With r2SCAN+rVV10, we obtain for alpha-lithium oxide an E_form of -2.0 eV atom⁻¹. When Li2O (Fm-3m) is measured, the formation enthalpy is -598.73 kJ/mol (antifluorite, 298 K). With DFT (r2SCAN), we obtain for Sr23SnNb4O32 (Cm) an E_form of -2.9 eV atom⁻¹.